Simulation summary

the gas-phase dissociative ionization e⁻ + SiCl2Br → SiCl2⁺ + Br + 2 e⁻ was studied in PBE0-D3(BJ)//ωB97X-D3(BJ) (remark: not checked against measurements), where its 0 K thermochemical limit for the reaction equals 11.79 eV.
Within PW6B95-D3(BJ)//ωB97X-D3(BJ), an intermediate of the gas-phase oxidative addition Rh(C2H4)Cp + H2 → RhH2(C2H4)Cp (singlet spin state, old bonds retained alongside the new) (remark: not checked against measurements) is found to have an enthalpy relative to the separated reactants at 298 K of -90.9 kJ mol⁻¹.
Within PBEsol on r2SCAN+rVV10 geometries, paired Y_Hf and V_O at the 180° DW on (010) in o-HfO₂ (Pca2_1) (with the tetragonal pattern reversed and the polar layers in register, which is locally Pbca, charge +1, defect at (0, 0, 0) and (0.25, -0.25, 0.25) of the non-polar parent's cell, 3-fold O site, one defect per 53 Å² of wall, wall moving with oxygen staying in its cation tetrahedron) (remark: not checked against measurements) is found to have an Eb of the pristine domain wall (same wall area) of 1.937 eV.
A C atom (bonded to O and 2 C, and to 2 Mo of the surface) of intact adsorbed acetylacetone (enol) on bare Mo(110) (coverage 0.89 per nm²) was studied in RPBE ΔSCF on r2SCAN+rVV10 geometries (remark: its lab check passed, but had no case like this), where its binding energy of the C 1s photoemission line (zero at the Fermi level, calibrated using one measured line) equals 286.11 eV.
polar orthorhombic (Pca21) Hf0.5Zr0.5O2 with C on 3.12% of the cation sites (stress-free, one quasi-random Zr16Hf15CO64 cell, uniform polarization reversal through the tetragonal structure) was studied in r2SCAN (remark: not checked against measurements; the tetragonal structure is distorted), where its barrier height for polarization switching equals 89.0 meV per formula unit, its ΔE between final and initial polarization states, E_final − E_initial, with dopants kept on their original sites equals -0.1 meV per formula unit and its c-axis spontaneous polarization, half the polarization change on switching equals 49.8 μC cm⁻².
An O atom (bonded to 2 In and 1 Zn at 1.89 to 2.12 Å) in amorphous multicomponent oxide with In, Ga and Zn cations in a mole ratio of 2:2:1 (undefected host, quenched structure no. 3) was studied in r2SCAN with semicore states (remark: such values missed their lab check; a learned potential made the glass), where its nuclear quadrupole coupling constant C_Q of ¹⁷O equals 5.00 MHz.
Within r2SCAN, H interstitial in amorphous In-Ga-Zn-O (In:Ga:Zn = 1:4:1) (electron chemical potential at the CBM, ½H₂ as the reservoir) (remark: a learned potential made the glass; not checked against measurements; some of its traps are shallow in r2SCAN, and may ionise in a larger cell) is found to have a formation energy spread (1σ) over sites at charge -1 of 0.32 eV.
Within ωB97M-V/SMD//B3LYP-D4 with 12 explicit outer waters and a learned potential's vibrations, the aqueous conversion of [Fe(HP2O7)(OH)(H2O)3]⁻ (octahedral, sextet, ligand bound by 2 phosphoryl O, protonated at phosphoryl O) to [Fe(H2P2O7)(OH)2(H2O)2]⁻ (octahedral, sextet, ligand bound by 2 phosphoryl O, protonated at phosphoryl O ×2) (balanced by liquid water; ligand, in any protonation state: pyrophosphate) (remark: not checked against measurements; unsure by about 10 kJ/mol) is found to have a standard Gibbs energy difference (products − reactants) at 25 °C of 4.0 kJ mol⁻¹.
An O atom (bonded to 3 In; 2.72 Å from the defect) at an O vacancy (charge +2; the missing O was bonded to 4 In; nearest metals In at 2.1 Å, In at 2.5 Å, In at 2.6 Å, In at 2.7 Å and Zn at 3.6 Å) in amorphous multicomponent oxide with In, Ga and Zn cations in a mole ratio of 2:1:1 was studied in LAK on r2SCAN geometries (remark: such values missed their lab check; a learned potential made the glass), where its nuclear quadrupole coupling constant C_Q of ¹⁷O equals 5.43 MHz.
The reaction Ge (second layer) + Si (top layer) → Ge (top layer) + Si (second layer) (direct exchange between the top two layers; the two bonded atoms swap places directly, with no adatom or vacancy to help) on clean Si(001)-2×1, strained by −3.0% in its plane (2.22 nm² cell) was studied in HSE06-D3(BJ)//r2SCAN+rVV10 (remark: not checked against measurements; a bare dimer is flat rather than buckled in some state; its electronic state is in doubt), where its activation energy barrier (Ea) equals 1.51 eV, its Ea,rev equals 1.87 eV and its overall kinetic barrier (largest cumulative energy climb between any state and a later one) equals 1.61 eV.
Within PBEsol (partly with r2SCAN force constants) + T-matrix and Boltzmann transport, Mg on In's site in ZnInGaO4 [R3m] (ordered model, charge +1, no free-carrier scattering, 1e20 defects/cm³) (remark: the same calculation in r2SCAN missed its lab check on dopants that give free carriers; the defect's scattering is probably a little low; the real, disordered material conducts heat much less well) is found to have an average defect scattering rate of 0.5 THz phonons from the force-constant difference alone of 0.097 ns⁻¹, an average defect scattering rate of 1 THz phonons from the force-constant difference alone of 1.6 ns⁻¹, an average defect scattering rate of 1.5 THz phonons from the force-constant difference alone of 11 ns⁻¹, an average defect scattering rate of 2 THz phonons from the force-constant difference alone of 34 ns⁻¹, an average defect scattering rate of 3 THz phonons from the force-constant difference alone of 63 ns⁻¹ and an average defect scattering rate of 4 THz phonons from the force-constant difference alone of 81 ns⁻¹.
Within B2GP-PLYP-D3(BJ)//ωB97X-D3(BJ), the electron-impact fragmentation of SiOCl(OH) gas into the cation SiO(OH)⁺ and the atomic anion Cl⁻ (remark: not checked against measurements) is found to have a 0 K thermochemical limit for the reaction of 10.00 eV.
Within rev-vdW-DF2, butanal adsorbed on Ru(0001), with a quarter layer of O in hcp hollows (2×2) (not dissociated, surface concentration 0.99E14 cm-2) is found to have a d_min(C_ads-Ru_surf) of 2.15 angstrom.
Within PBEsol on r2SCAN geometries, slip by 1/2[1-10] on (110) in ZnTe [F-43m] (remark: not checked against measurements) is found to have a γus (normal relaxation only) of 869 mJ/m².
Within r2SCAN-D4/SMD//B3LYP-D4, the oxidation of the Si–Si bond in the silicon cluster model SiH₂(SiH₃)-SiH₃ by HO₂⁻ in aqueous solution (3 extra explicit H2O, [etchant] = 1 M, multistep oxidation pathway) (remark: this method missed its lab check) is found to have a G(reactant complex) − G(separated reactants) at 25 °C of 26.4 kJ mol⁻¹, a relative Gibbs energy of TS1 (Si-O formation, 25 °C, separated reactants taken as zero) of 28.2 kJ mol⁻¹, a G(intermediate) − G(separated reactants) with the bond still intact at 25 °C of 18.0 kJ mol⁻¹, a ΔG(isolated reactants → TS2) at 25 °C (Si-O forms while Si-Si and O-O break in TS2) of 19.9 kJ mol⁻¹ and a relative Gibbs energy of the post-reaction complex (25 °C, separated reactants as zero) of -485.1 kJ mol⁻¹.
the process HF + Si(OH)₃(OSiH₃) → SiH₃(OH) + SiF(OH)₃ in the aqueous phase (un-ionized molecules at 1 M in pure water, without explicit solvation) was studied in ωB97M-V/C-PCM//B3LYP-D4 (remark: checked against only a few measurements), where its reaction Gibbs energy ΔrG at 25 °C equals -26.4 kJ mol⁻¹.
Within r2SCAN, the intrinsic stacking fault (ISF) on (111) in random fcc Cu₀.₈₃₃Al₀.₁₆₇ (segregation not included) (remark: rough) is found to have an expansion normal to the fault plane of 0.00 angstrom.
Within binary-encounter-Bethe (BEB) theory on Hartree-Fock orbitals with an ωB97M-V threshold, gaseous SiMe3 (name: trimethylsilyl radical) (remark: not checked against measurements) is found to have an electron-impact TICS at 8 eV of 0.191 Å², an electron-impact TICS at 10 eV of 0.610 Å², an electron-impact TICS at 12 eV of 1.01 Å², an electron-impact TICS at 15 eV of 2.04 Å², an electron-impact TICS at 20 eV of 5.01 Å² and an electron-impact TICS at 30 eV of 9.03 Å².
The reaction BCl3 → BCl2* + Cl* (opening one of the surface's Si-Si bonds) on Si(100)-(2×1):Cl with one Cl per dimer atom (surface cell area 1.18 nm², p = 10 Pa) was studied in transition-state theory on HSE06-D3(BJ)//r2SCAN+rVV10 (remark: r2SCAN+rVV10 missed its lab check on sticking probabilities; the product can fall back, so it assumes a further step that takes 1 s), where its log10 of the site-normalised net rate (s⁻¹) at 150 °C, parallel reactions not considered equals -33.7, its log10 of the site-normalised net rate (s⁻¹) at 250 °C, parallel reactions not considered equals -28.9, its log10 of the site-normalised net rate (s⁻¹) at 350 °C, parallel reactions not considered equals -26.2 and its log10 of the site-normalised net rate (s⁻¹) at 450 °C, parallel reactions not considered equals -24.3.
Within transition-state theory on rev-vdW-DF2//r2SCAN+rVV10, the reaction [C5H7O2]* + Mo(PhEt)2 → [C5H7O2]Mo(PhEt)* + PhEt (Mo(PhEt)2 = bis(ethylbenzene)molybdenum) at a full inhibitor layer of acetylacetone (enol) (bound by Hacac + OH* → C5H7O2* + H2O; 3.6 per nm²), less one molecule per cell, on amorphous Al₂O₃ film surface with an areal OH density of 7.2/nm² (surface cell area 1.11 nm², p = 10 Pa) (remark: not checked against measurements; a lower path may exist; crowded by its periodic images; from a constrained structure, not a true saddle; one patch of a glass that a learned potential made; the slab has a lower form; with estimated vibrations) is found to have a log10 of the site-normalised net rate (s⁻¹) at 150 °C, parallel reactions not considered of -31.3, a log10 of the site-normalised net rate (s⁻¹) at 250 °C, parallel reactions not considered of -25.8 and a log10 of the site-normalised net rate (s⁻¹) at 350 °C, parallel reactions not considered of -22.0.
the reaction I2* → 2 I* on Ni-terminated δ-Ni2Si(100) (axes b < a < c) was studied in harmonic transition-state theory on r2SCAN+rVV10//rev-vdW-DF2 (remark: the same calculation in rev-vdW-DF2 missed its lab check on barriers; the saddle is mainly another motion than the bond's breaking; a reactant or product has no intact minimum), where its log10 of the backward rate constant in site⁻¹ s⁻¹ at 300 °C and unit coverages equals -12.6.
Within rev-vdW-DF2, SiH₂Cl₂(ads) → SiHCl₂(ads) + H(ads) on Si-terminated Mo₅Si₃(110) (remark: not checked against measurements) is found to have an energy change of the surface reaction, each species adsorbed on its own of -0.76 eV.
Within HSE06 on r2SCAN+rVV10 geometries, tetragonal (P42/nmc) ZrO2 with Y on 6.25% of the cation sites and compensating vacancies on 1.56% of the O sites (clamped to the polar phase's (111) plane at -1% biaxial strain, in its own lowest orientation, one quasi-random Zr30Y2O63 cell) (remark: the same calculation in r2SCAN+rVV10 missed its lab check) is found to have a ΔE relative to the polar Pca2_1 film of 2.1 meV per formula unit.
The reaction O-H* + SiMe3(NMe2) → O-SiMe3* + HNMe2 (first ligand exchange) on hydroxylated monoclinic HfO2(-111), with 2.3 terminal OH, 2.3 bridging OH and 2.3 H2O per nm² (1.31 nm² surface cell) was studied in RPBE//r2SCAN+rVV10 (remark: not checked against measurements), where its reactant Ead (negative for exothermic adsorption) equals 0.49 eV, its energy of the separated products relative to the separated reactants equals -0.19 eV and its reaction energy at the best site found, after byproduct desorption and relative to the separated reactants equals -0.23 eV.